Calculated properties

Task: estimate the PBEsol result for SnSc₂Te (#160).
Answer: elastic Debye temperature 217.6 K

Q: What does PBEsol give for Zn₂MgS₂Se (#156)?
A: The elastic Debye temperature is 308.9 K.

Task: estimate the r²SCAN result for CuIr (#129).
Answer: elastic Debye temperature 368.8 K

Q: What does HSE06 give for Hf₄CN (#65)?
A: The elastic Debye temperature is 396.3 K.

Task: estimate the PBEsol result for B7N5P2 (I-4m2).
Answer: elastic Debye temperature 1504 K

Q: What does PBEsol give for Al₂CuPt₂Zr₃Mg (#38)?
A: The elastic Debye temperature is 352.4 K.

Task: estimate the MACE-MPA-0 (machine-learned potential) result for AlGa₃As₂Sb₂ (#25).
Answer: elastic Debye temperature 264.6 K

Task: estimate the Stillinger-Weber (force field) result for Hg4ZnSTe4 (Cm).
Answer: elastic Debye temperature 153.1 K